Computed values

When MnNi5As [P4/mmm] is calculated with DFT-r2SCAN, the E_form is -0.18 eV/atom. Experimentally, LiWF6 (R-3) has a formation enthalpy of -2.875 eV/atom (single crystal). When LiWF6 [P-1] is calculated with r²SCAN+U, the E_form is -2.92 eV/atom.